[ωB97X-D3(BJ)] the transition state of the gas-phase ligand exchange SiH(CH3)3 + SiH2Cl2 → SiCl(CH3)3 + SiH3Cl, singlet path: absolute frequency of the imaginary mode = 177 1/cm, r(Si–Si) for the extra bond between the two reactant fragments = 2.96 Å, Mayer BO of the additional intermolecular Si-Si bond between the reactants = 0.18, net charge of the first reactant fragment from Hirshfeld population analysis = 0.21 e
[ωB97X-D3(BJ)] TS for the gas-phase reaction of MoO2Br2 with HOSiH2OSiH2OH to give MoO2(OSiH2OSiH2OH)Br and HBr, singlet path; second reactant: a molecular model of a pair of neighbouring silanols; surface modeled: silica (remark: another of the model's groups binds in the highest saddle, which may lie too low): absolute frequency of the imaginary mode = 611 1/cm, d(Mo–O) of the additional bond between the reactants = 2.42 Å, Mo-O Mayer bond order (extra bond between the reactants) = 0.25, net charge of the first reactant fragment from Hirshfeld population analysis = -0.05 e
[ωB97X-D3(BJ)] transition state of the gas-phase oxidative addition Rh(acac)(cod) + NH3 → RhH(acac)(NH2)(cod), singlet path; acac: acetylacetonate, cod: 1,5-cyclooctadiene: absolute frequency of the imaginary mode = 1034 1/cm, net charge of the first reactant fragment from Hirshfeld population analysis = 0.14 e
[ωB97X-D3(BJ)] the transition state of the gas-phase reaction Si(CH3)3(NHSi(CH3)3) + Si(NH2)(OSiH3)3 → Si(CH3)3(NHSi(OSiH3)3) + Si(CH3)3(NH2), singlet path; second reactant: a molecular model of an amino group on oxide; surface modeled: silicon oxynitride: absolute frequency of the imaginary mode = 164 1/cm, net charge of the first reactant fragment from Hirshfeld population analysis = 0.32 e
[ωB97X-D3(BJ)] first-order saddle point on the gas-phase protolysis pathway from TaI5 + N2H4 to Ta(NH2NH)I4 + HI, reaction step 2 of 2 on the singlet potential energy surface: absolute frequency of the imaginary mode = 228 1/cm, net charge of the first reactant fragment from Hirshfeld population analysis = -0.21 e
[ωB97X-D3(BJ)] TS for the gas-phase reaction of HF with SiCl(OSiH3)3 to give HCl and SiF(OSiH3)3, singlet path; second reactant: a molecular model of a chloride; surface modeled: silica: absolute frequency of the imaginary mode = 260 1/cm, net charge of the first reactant fragment from Hirshfeld population analysis = 0.10 e
[ωB97X-D3(BJ)] first-order saddle point on the gas-phase protolysis pathway from NbF5 + HI to NbF4I + HF, singlet pathway: absolute frequency of the imaginary mode = 826 1/cm, net charge of the first reactant fragment from Hirshfeld population analysis = -0.06 e
[ωB97X-D3(BJ)] first-order saddle point on the gas-phase protolysis pathway from SiHCl3 + (CH3)2NNH2 to SiHCl2NHN(CH3)2 + HCl, singlet pathway: absolute frequency of the imaginary mode = 146 1/cm, net charge of the first reactant fragment from Hirshfeld population analysis = -0.32 e
[ωB97X-D3(BJ)] first-order saddle point on the gas-phase protolysis pathway from Al(CH3)3 + HI to Al(CH3)2I + CH4, singlet pathway: absolute frequency of the imaginary mode = 493 1/cm, net charge of the first reactant fragment from Hirshfeld population analysis = -0.07 e
[ωB97X-D3(BJ)] transition state of the gas-phase oxidative addition Ru(chd)(CO)2 + H2O → RuH(chd)(OH)(CO)2, singlet path; chd: 1,3-cyclohexadiene: absolute frequency of the imaginary mode = 1087 1/cm, net charge of the first reactant fragment from Hirshfeld population analysis = 0.23 e
[ωB97X-D3(BJ)] transition state of the gas-phase oxygen transfer CrO2Cl2 + CO → CrOCl2 + CO2, singlet pathway (remark: spin-contaminated): absolute frequency of the imaginary mode = 650 1/cm, net charge of the first reactant fragment from Hirshfeld population analysis = -0.12 e, magnitude of the net spin population on the first reactant's atoms = 0.33
[ωB97X-D3(BJ)] transition state of the gas-phase protolysis CoCp2 + CH3OH → Co(CH3O)Cp + CpH, doublet PES: absolute frequency of the imaginary mode = 939 1/cm, net charge of the first reactant fragment from Hirshfeld population analysis = 0.08 e, total spin population on the atoms of the first reactant = 0.99
[ωB97X-D3(BJ)] the transition state of the gas-phase oxidative addition Rh(acac)(cod) + SiH4 → RhH(SiH3)(acac)(cod), singlet path; acac: acetylacetonate, cod: 1,5-cyclooctadiene: absolute frequency of the imaginary mode = 65 1/cm, net charge of the first reactant fragment from Hirshfeld population analysis = 0.06 e
[ωB97X-D3(BJ)] transition state of the gas-phase reaction Ru(tmm)(CO)2 + C6H5OH → RuH(OC6H5)(tmm)(CO)2, triplet path; second reactant: a molecular model of a phenolic hydroxyl; surface modeled: an oxidised carbon mask, or a resist; tmm: trimethylenemethane: absolute frequency of the imaginary mode = 1240 1/cm, net charge of the first reactant fragment from Hirshfeld population analysis = 0.10 e, total spin population on the atoms of the first reactant = 1.48
[ωB97X-D3(BJ)] transition state of the gas-phase reaction CoCp(CO)2 + C6H5OH → Co(OC6H5)(CO)2 + CpH, triplet path; second reactant: a molecular model of a phenolic hydroxyl; surface modeled: an oxidised carbon mask, or a resist: absolute frequency of the imaginary mode = 911 1/cm, net charge of the first reactant fragment from Hirshfeld population analysis = 0.19 e, total spin population on the atoms of the first reactant = 1.96
[ωB97X-D3(BJ)] transition structure for formation of Al(CH3)2Cl and SiH3Cl via gas-phase ligand exchange of AlH(CH3)2 with SiH2Cl2, singlet pathway: absolute frequency of the imaginary mode = 226 1/cm, d(Al–Si) of the additional bond between the reactants = 2.90 Å, Al-Si Mayer bond order (extra bond between the reactants) = 0.18, net charge of the first reactant fragment from Hirshfeld population analysis = 0.04 e